Computed values

crystal  case  theory  remark  closest approach of the projectile to any F atom [Å]  closest approach of the projectile to any Si atom [Å]  greatest recoil energy of any of the slab's Si atoms [eV]  greatest recoil energy of any of the slab's F atoms [eV]
fluorine-terminated silicon (100) in the 2×1 reconstruction (one F at each end of every dimer)  one impact of a neutral 75 eV Ar atom, θ = 0°, impact point 0.1 Å from the centre of the largest gap among the topmost atoms, trajectory 1.89 Å from Si 1.2 Å beneath the top and 0.15 Å from Si 2.5 Å beneath the top, T = 0 K  r²SCAN molecular dynamics  one trajectory, not a mean  2.70  1.27  60.13  0.18